{"formula": "scandium aluminum indium oxide (ScAlIn2O6)", "sg": "R3", "xc": "DFT (PBE)", "remark": "doubtful: it includes the strain energy of another functional's geometry", "mixing energy relative to ScInO3 and AlInO3 in the R32 structure [meV atom⁻¹]": 0.571}